DFT results

Compound, Method, Remark, Result
SrF2(110)–CoAl(110) interface, r2SCAN+rVV10 with HSE06 band edges, -, electron barrier 3.39 eV
LiGaO2(010)–Au(111) interface, r2SCAN+rVV10 with HSE06 band edges, -, electron barrier 2.28 eV
GdSi2/InGaP2(001), r2SCAN with HSE06 band edges, this method failed its lab check; 4f levels left out, electron barrier 0.69 eV; hole barrier 1.04 eV
Dy/AlGaN2(000-1), r2SCAN with HSE06 band edges, this method failed its lab check; 4f levels left out, electron barrier 0.97 eV; hole barrier 3.21 eV